Computed values

- BaTiO₃-based perovskite alloy with 6 Nd on the Ba sublattice and 6 Al on the Ti sublattice per 8 formula units, one quasi-random cell, stress-free: LDA (remark: not checked against measurements) energy relative to 0.25 perovskite BaTiO3 + 0.75 perovskite NdAlO3 146.2 meV per formula unit